Formula; System; Method; Remark; Standard ΔG at 25 °C [kJ/mol]
reaction [InCl3(H2O)3] (distorted octahedral, S = 0) → [InCl3(H2O)2] (trigonal bipyramidal, S = 0) in water; balanced with H2O(l); r2SCAN-D4/SMD//B3LYP-D4 with no outer waters; not checked against measurements; 6.1
aqueous conversion of [Hf(C5H7O2)(OH)(H2O)4]²⁺ (pentagonal bipyramidal, singlet, ligand bound by 2 carbonyl O) to [Hf(C5H7O2)(OH)(H2O)5]²⁺ (dodecahedral, singlet, ligand bound by 2 carbonyl O); "balanced by liquid water; ligand, in any protonation state: acetylacetonate"; r2SCAN-D4/SMD//B3LYP-D4 with no outer waters; not checked against measurements; 11.6
aqueous conversion of [Bi(C2H5O7P2)(OH)(H2O)4]⁻ (distorted pentagonal bipyramidal, singlet, ligand bound by 2 phosphoryl O, protonated at alcohol O and phosphoryl O) to [Bi(C2H4O7P2)(H2O)2]⁻ (square pyramidal, singlet, ligand bound by 1 alcohol O and 2 phosphoryl O, protonated at phosphoryl O); "balanced by liquid water; ligand, in any protonation state: 1-hydroxyethane-1,1-diphosphonate"; LC-ωPBE-D3(BJ)/SMD//B3LYP-D4 with no outer waters; not checked against measurements; -27.3
aqueous conversion of [Cd(C3H3N2)(H2O)5]⁺ (octahedral, singlet, ligand bound by 1 ring N) to [Cd(C3H4N2)(OH)(H2O)3]⁺ (square pyramidal, singlet, ligand bound by 1 ring N, protonated at ring N); "balanced by liquid water; ligand, in any protonation state: pyrazole"; PBE0-D3(BJ)/SMD//B3LYP-D4 with no outer waters; not checked against measurements; -0.1
the aqueous conversion of [Cu(C2H4NO2)(H2O)4]⁺ (octahedral, doublet, ligand bound by 1 amine N and 1 carboxyl O) to [Cu(C2H4NO2)(H2O)3]⁺ (square pyramidal, doublet, ligand bound by 1 amine N and 1 carboxyl O); "balanced by liquid water; ligand, in any protonation state: glycinate"; ωB97M-V/SMD//B3LYP-D4 with no outer waters; not checked against measurements; -1.6
the aqueous conversion of [CrCl2(H2O)3] (square pyramidal, quintet) to [CrCl2(H2O)2] (square planar, quintet); balanced by liquid water; ωB97M-V/SMD//B3LYP-D4 with no outer waters; not checked against measurements; 5.3
aqueous conversion of [Ti(C6H5O3)(OH)3(H2O)] (octahedral, singlet, ligand bound by 1 carbonyl O and 1 phenolic O) to [Ti(C6H5O3)(OH)3] (trigonal bipyramidal, singlet, ligand bound by 1 carbonyl O and 1 phenolic O); "balanced by liquid water; ligand, in any protonation state: maltolate"; ωB97M-V/SMD//B3LYP-D4 with 12 explicit outer waters and a learned potential's vibrations; "not checked against measurements; unsure by about 10 kJ/mol"; 9.0
aqueous conversion of [Y(OH)4(H2O)2]⁻ (octahedral, singlet) to [Y(OH)4(H2O)3]⁻ (capped trigonal prismatic, singlet); balanced with H2O(l); ωB97M-V/SMD//B3LYP-D4 with 12 explicit outer waters and a learned potential's vibrations; "not checked against measurements; unsure by about 10 kJ/mol"; 6.0
aqueous conversion of [CoCl5(H2O)]²⁻ (octahedral, singlet) to [CoCl5(H2O)]²⁻ (octahedral, quintet); -; ωB97M-V/SMD//B3LYP-D4 with no outer waters; "not checked against measurements; a closed shell was kept, though an open one is lower; a species may have a lower form"; 12.2
aqueous conversion of [Y(HPO4)(H2O)8]⁺ (capped square antiprismatic, singlet, ligand bound by 1 phosphoryl O, protonated at phosphoryl O) to [Y(HPO4)(H2O)6]⁺ (capped trigonal prismatic, singlet, ligand bound by 1 phosphoryl O, protonated at phosphoryl O); "balanced by liquid water; ligand, in any protonation state: phosphate"; ωB97M-V/SMD//B3LYP-D4 with no outer waters; not checked against measurements; -4.4
aqueous conversion of [TeCl2(OH)2(H2O)] (distorted square pyramidal, singlet) to [TeCl2(OH)2(H2O)2] (octahedral, singlet); balanced with H2O(l); r2SCAN-D4/SMD//B3LYP-D4 with no outer waters; not checked against measurements; 22.7
the aqueous conversion of [Fe(C3H4N2)(OH)(H2O)4]²⁺ (octahedral, sextet, ligand bound by 1 ring N, protonated at ring N) to [Fe(C3H4N2)(OH)(H2O)3]²⁺ (trigonal bipyramidal, sextet, ligand bound by 1 ring N, protonated at ring N); "balanced by liquid water; ligand, in any protonation state: imidazole"; r2SCAN-D4/SMD//B3LYP-D4 with no outer waters; not checked against measurements; 23.9
aqueous conversion of [TiCl2(H2O)4]²⁺ (octahedral, singlet) to [TiCl2(H2O)5]²⁺ (pentagonal bipyramidal, singlet); balanced with H2O(l); r2SCAN-D4/SMD//B3LYP-D4 with no outer waters; not checked against measurements; 23.5
aqueous conversion of [Mn(HO2)2(H2O2)(OH)(H2O)2] (octahedral, quintet, ligand bound by 2 O and 1 OH, protonated at O ×3 and coordinated O) to [Mn(HO2)3(H2O)3] (octahedral, quintet, ligand bound by 3 O, protonated at O ×3); "balanced by liquid water; ligand, in any protonation state: peroxide"; LC-ωPBE-D3(BJ)/SMD//B3LYP-D4 with no outer waters; not checked against measurements; -2.6
aqueous conversion of [Ta(HCO3)(OH)4(H2O)] (distorted octahedral, singlet, ligand bound by 1 O, protonated at O) to [Ta(CO3)(OH)3(H2O)2] (pentagonal bipyramidal, singlet, ligand bound by 2 O); "balanced by liquid water; ligand, in any protonation state: carbonate"; ωB97M-V/SMD//B3LYP-D4 with no outer waters; not checked against measurements; 3.6
aqueous conversion of [Mn(OH)2(H2O)4] (octahedral, sextet) to [Mn(OH)2(H2O)3] (trigonal bipyramidal, sextet); balanced with H2O(l); ωB97M-V/SMD//B3LYP-D4 with 12 explicit outer waters and a learned potential's vibrations; "not checked against measurements; unsure by about 10 kJ/mol"; 7.0